DFT results

| formula | symmetry | system | functional | remark | result |
|---|---|---|---|---|---|
| titanium monosulfide | P-6m2 | +1.6% equibiaxial strain in (11-20) | DFT (PBEsol) | - | N(E) within ~0.2 eV of E_F 0.173 states/eV per atom; mean Fermi speed 2.121 10⁵ m/s; elastic strain energy 7.343 meV per atom; average of the two in-plane principal stresses (tension taken as positive) 5.155 GPa |
| V6AlSn | Pm-3 | - | DFT (r2SCAN) | doubtful: the cells may be in different spin or electronic states, so their differences needn't come from the stated change | N(E) within ~0.2 eV of E_F 1.011 states/eV per atom; Hill shear modulus 53.86 GPa; E_VRH 146.1 GPa; elastic stiffness coefficient c11 275.2 GPa; elastic stiffness coefficient c12 116.3 GPa; elastic stiffness coefficient c44 41.33 GPa |
| As4Te3 | R-3m | -0.8% equibiaxial strain in (0001) | DFT (PBEsol) | doubtful | N(E) within ~0.2 eV of E_F 0.121 states/eV per atom |
| Co2NiAl | Fm-3m | +1.6% axial strain in the [111] direction | BEEF-vdW | - | N(E) within ~0.2 eV of E_F 0.803 states/eV per atom; mean Fermi speed 2.615 10⁵ m/s; spin polarization P close to the Fermi level -40.59 %; maximum atom-resolved spin moment 1.143 μB; elastic strain energy 2.907 meV per atom; uniaxial stress (tension positive) 5.151 GPa |
| La4Ir3Si | Pmm2 | at 3 GPa | SCAN+rVV10 | - | N(E) within ~0.2 eV of E_F 0.594 states/eV per atom |
| HgSnBi2 | Fm-3m | in the CdSnBi2 lattice | DFT (PBEsol) | - | N(E) within ~0.2 eV of E_F 0.643 states/eV per atom; mean Fermi speed 8.373 10⁵ m/s |
| Co3Ni | R-3m | - | r²SCAN+SOC | - | N(E) within ~0.2 eV of E_F 0.872 states/eV per atom; maximum atom-resolved spin moment 1.852 μB; magnitude of the largest atomic orbital magnetic moment 0.068 μB |
| Cu5AuSn2 | Amm2 | -2.25% equibiaxial strain in (001) | LDA+SOC | - | N(E) within ~0.2 eV of E_F 0.260 states/eV per atom |
| Hf2Zr2CN3 | P3m1 | - | DFT (LDA) | - | N(E) within ~0.2 eV of E_F 0.262 states/eV per atom |
| Si4GeSn3 | P3m1 | -0.8% biaxial strain in the (0001) plane | DFT (PBEsol) | - | N(E) within ~0.2 eV of E_F 0.033 states/eV per atom; elastic strain energy 1.636 meV per atom; average of the two in-plane principal stresses (tension taken as positive) -1.231 GPa |
| NbSn2Se6 | C2/m | at 0.5 GPa | rVV10 | - | N(E) within ~0.2 eV of E_F 0.249 states/eV per atom |
| TaFeCo4 | F-43m | - | DFT (r2SCAN) | - | N(E) within ~0.2 eV of E_F 0.992 states/eV per atom; spin polarization P close to the Fermi level -60.01 %; maximum atom-resolved spin moment 2.994 μB |